- ordered In₀.₁₂₅Al₀.₈₇₅N (Cm), Re_In, atomically ordered alloy: DFT-HSE06 nearest-neighbour distance d_NN of Re (neighbour: N), charge +4 1.81 Å, Re displacement from the ideal lattice site, charge state +4 0.04 Å, nearest-neighbour distance d_NN of Re (neighbour: N), charge +3 1.85 Å, Re displacement from the ideal lattice site, charge state +3 0.05 Å, nearest-neighbour distance d_NN of Re (neighbour: N), charge +2 1.90 Å, Re displacement from the ideal lattice site, charge state +2 0.08 Å
- ordered Ga₀.₁₂₅Al₀.₈₇₅N (Cm), Re_Al, ordered-alloy cell, site 4b, N coordination number 4, mean interatomic distance to these N atoms 1.89 Å: DFT-r2SCAN nearest-neighbour distance d_NN of Re (neighbour: N), charge -2 1.79 Å, Re displacement from the ideal lattice site, charge state -2 0.63 Å